Computed values

When a (001) film of EuVO4 (about 11 Å thick) is calculated with PBEsol, the max. atomic spin moment ms is 6.085 μ_B.